{"formula": "YPd5P2", "sg": "Immm", "xc": "r²SCAN", "imaginary part of the interband dielectric function at 3 eV": 9.6, "imaginary part of the interband dielectric function at 5 eV": 6.3}
{"formula": "Al3Sc", "sg": "P6_3/mmc", "xc": "r²SCAN", "average interband dielectric loss factor ε″ over the 800–2500 nm band": 36}
{"formula": "NiCoZrSc", "sg": "F-43m", "xc": "r²SCAN", "remark": "metallic, and in good metals electrons carry most of the heat", "Pugh's ratio B/G": 1.98, "longitudinal speed of sound [km/s]": 5.54, "transverse sound velocity [km/s]": 3.04, "average speed of sound [km/s]": 3.39, "Debye temperature θ_D [K]": 400, "theoretical minimum κ_L [W/mK]": 1.0}
{"formula": "Bi3SrBa4O12", "sg": "Im-3m", "xc": "r²SCAN", "Bi–O nearest-neighbor distance [angstrom]": 2.04, "Sr–O nearest-neighbor distance [angstrom]": 2.33, "Ba–O nearest-neighbor distance [angstrom]": 3.09}
{"formula": "ordered SrMg0.75Zn0.25", "sg": "P4/mmm", "xc": "r²SCAN", "Bader partial charge averaged over Sr sites [e]": 1.15, "Bader partial charge averaged over Mg sites [e]": -1.07, "Bader partial charge averaged over Zn sites [e]": -1.42}
{"formula": "Al2IrRh", "sg": "P4/mmm", "xc": "r²SCAN", "unscreened free-carrier plasma energy ħω_p [eV]": 4.69, "lowest-energy plasmon [eV]": 20.17, "solar absorptivity of the opaque material [%]": 48, "luminous transmittance of a 10 nm thick film [%]": 33, "spectral width of the hyperbolic regime [eV]": 0.00, "average interband dielectric loss factor ε″ over the 800–2500 nm band": 23}
{"formula": "VTiTe4", "sg": "C2/m", "xc": "r2SCAN+rVV10", "computed fundamental gap including spin–orbit effects [eV]": 0.00}
{"formula": "Ru3TiZr2", "sg": "P4/mmm", "xc": "r²SCAN", "resistivity–mean free path product along the worst axis [×10⁻¹⁶ Ω m²]": 18.0}
{"formula": "Au5Ge2Te7", "sg": "C2", "xc": "r2SCAN+rVV10", "plasma energy [eV]": 2.29, "root mean square (RMS) electron velocity on the Fermi surface [×10⁵ m/s]": 4.72, "product of resistivity and mean free path [×10⁻¹⁶ Ω m²]": 47.0, "lowest plasma frequency ω_p [eV]": 1.94, "ħω_p (max) [eV]": 2.55, "electrical resistivity times electron mean free path (ρ·λ) for transport along the best axis [×10⁻¹⁶ Ω m²]": 38.0}
{"formula": "Fr2MnCl4", "sg": "I4/mmm", "xc": "r2SCAN+U+rVV10", "Mn spin moment magnitude (with SOC) [μ_B]": 4.47}
{"formula": "PaSi2", "sg": "P6/mmm", "xc": "r²SCAN", "C_abs/V of a small sphere in water (400–700 nm) [μm²/μm³]": 14, "C_abs/V of a small sphere in water (700–1350 nm) [μm²/μm³]": 4.4}
{"formula": "Sn2Na2Ge2O7", "sg": "P-3", "xc": "r²SCAN", "hole effective mass in the ab plane [m_e]": 0.98, "c-axis hole effective mass [m_e]": 0.99}